crystal	space group	functional	formation enthalpy [eV per atom]
Zr2Zn	I4/mmm	LDA	-0.18
Zn2SSe	P63mc	PBEsol	-0.74